Calculated properties

AuZn5 (F-43m) by AM05 (remark: doubtful) => extinction coefficient at 589 nm 6.053
Mn3Ga4 (Immm) by SevenNet-l3i5 (machine-learned potential) (remark: without LO-TO splitting) => highest phonon wavenumber at q = 0 (without LO–TO splitting) 259 1/cm
VWSe3Te (C2/m) by PBEsol+DMFT => long-time d-shell moment in the paramagnet (maximum over sites) 0.609 Bohr magnetons, largest instantaneous d-shell magnetic moment 1.977 Bohr magnetons, quasiparticle mass enhancement 1.386
Pb₂NiF₆ (P3̄m1, trigonal), cell parameters taken from Ba₂NiF₆ by PBEsol+DMFT => long-time d-shell moment in the paramagnet (maximum over sites) 1.926 Bohr magnetons, largest instantaneous d-shell magnetic moment 1.945 Bohr magnetons
Ni₃Pd₂CuSn₂ (Pm, monoclinic) by PBEsol => E_form -0.3 eV per atom
Ge₂H₁₂Ga₂N₂ (P2₁/c, monoclinic) by LDA => direction-averaged hole mass mh (harmonic mean) 1.246 mₑ
La₄GeP₂Se (P1̄, triclinic) by PET-OMat-S (machine-learned potential) => compression modulus 64 GPa
CaAuZn₂Ge (I4mm, tetragonal) by WC => mean density of states in a window of roughly ±0.2 eV centred on EF 0.344 states/eV per atom